Simulation summary

* YInOTe2 (P4/nmm, #129): OFR2 volume 26 Å³ per atom
* Pt-Ag compound Pt4Ag3 (R3, #146): PET-OMAD-S (machine-learned potential) lowest optical phonon at the zone centre (negative if imaginary) 92.31 cm⁻¹
* Si5NbAl2C4 (P3m1, #156): PBEsol calculated band gap 0.0 eV
* Mg3TeSe2 (Immm, #71), (010) in-plane biaxial strain of +2%: HSE06 calculated smallest direct gap 1.451 eV, hole mass (harmonic mean over directions) 0.514 m_e, energy relative to the unstrained cell 6.409 meV/atom, mean in-plane stress, positive in tension 2.226 GPa
* molybdenum trichloride (Pm-3m, #221): r2SCAN density of states within about 0.2 eV of the Fermi level 1.163 states/eV per atom, mean Fermi velocity 3.622 10⁵ m/s
* anorpiment (diarsenic trisulfide), at 2 gigapascals: r²SCAN+D3(BJ) longest distance from As to its first shell of neighbours 2.277 Å, change in volume -8.649 %
* InMnVBr6 (P312): mBEEF density of states within about 0.2 eV of the Fermi level 0.475 states/eV per atom, spin polarisation near the Fermi level 96.47 %, largest spin moment on one atom 4.507 μB
* SnSi2O6 (C222, #21), under biaxial strain of +2.4% in the (001) plane, other dimensions fixed: PBEsol (remark: doubtful) hole mass (harmonic mean over directions) 3.548 m_e
* Si2GeC3 (Cm, #8), Cm site ordering, fraction of unlike pairs = 36%: GAM (remark: doubtful: it includes the strain energy of another functional's geometry) energy relative to the Cm order with 50% unlike pairs 5.174 meV/atom
* manganese iron aluminum oxide (Mn6FeAlO2) (Fm-3m, #225): PBEsol+SOC magnetic moment 2.1 μB per atom
* VO2 (Cmcm), +0.75% biaxial strain in the (001) plane: HSE06 largest spin moment on one atom 1.826 μB
* lead nickel bromide (PbNi2Br6) (P-31m, #162): DD-r²SCANH largest spin moment on one atom 1.641 μB
* lead tin telluride (PbSnTe2) (P2/m, #10): PET-OMAD-S (machine-learned potential) volume 32 Å³ per atom
* Cs2SnH5F (I4mm): PBEsol electron effective mass 0.56 electron masses
* Co6Rh (C2/m): MACE-MPA-0 (machine-learned potential) lowest optical phonon at the zone centre (negative if imaginary) 113.0 cm⁻¹
* LaPdAs (P-6m2): r2SCAN bulk modulus 99 GPa
* strontium hafnium selenide (Sr3Hf2Se7) (I4/mmm, #139): PET-OMat-S (machine-learned potential) lowest optical phonon at the zone centre (negative if imaginary) -58.07 cm⁻¹
* Ba2AgLiTe2F2 (P-4m2): SevenNet-l3i5 (machine-learned potential) lowest optical phonon at the zone centre (negative if imaginary) 42.32 cm⁻¹
* PtGe3S4 (Pmmm, #47): MACE-MPA-0 (machine-learned potential) volume 19 Å³ per atom
* C6H8Br4Hg2N2 (P-1, #2): HSE06+D3(BJ) (remark: doubtful) hole mass (harmonic mean over directions) 1.194 m_e
* B2 iron monosilicide, under biaxial strain of +1.5% in the (111) plane, other dimensions fixed: r²SCAN+rVV10 energy relative to the unstrained cell 8.158 meV/atom, mean in-plane stress, positive in tension 8.391 GPa
* cadmium lead arsenide (CdPbAs2) (I-42d, #122): optB88-vdW lowest optical phonon at the zone centre (negative if imaginary) 30.84 cm⁻¹
* C4H5BrAtN3 (P-1, #2): PET-MAD-S 1.6+D3(BJ) (machine-learned potential) bulk modulus 11 GPa
* Zr-Ir-Co compound Zr2IrCo (R-3m, #166): BEEF-vdW calculated band gap 0.0 eV
* Ba3Sr3Pb2SbGe3 (C2), +1% biaxial strain in the (010) plane: HSE12s calculated band gap 0.0 eV
* sodium yttrium scandium telluride (Na2YScTe4) (P2/m, #10): PET-OMat-S (machine-learned potential) bulk modulus 31 GPa
* lithium actinium arsenide (Li3AcAs2) (P-3m1, #164): N12-SX calculated band gap 0.9 eV
* Y-Fe-Al compound YFe2Al2 (I4/mmm, #139): vdW-DF-cx magnetic moment 0.2 μB per atom
* Mo-Pd compound MoPd3 (R-3m, #166): HSEsol density of states within about 0.2 eV of the Fermi level 0.768 states/eV per atom, mean Fermi velocity 5.046 10⁵ m/s
* magnesium tungsten oxide (MgW2O6) (P-31m, #162): PBEsol lowest optical phonon at the zone centre (negative if imaginary) -341.8 cm⁻¹, reflectance at 589 nm 12.06 %, refractive index at 589 nm 1.927, extinction coefficient at 589 nm 0.444, refractive index at 193 nm 1.871, extinction coefficient at 193 nm 0.521
* Ba-Cu-Sn-Bi compound Ba2Cu4Sn3Bi (P-4m2, #115), (100) in-plane biaxial strain of -2%: r2SCAN volume 24 Å³ per atom
* indium vanadate (I4_1/a, #88), at the lattice parameters of ScVO4: r2SCAN mean distance to the nearest neighbour 1.805 Å, mean distance from the In site to its 8 nearest neighbours 2.241 Å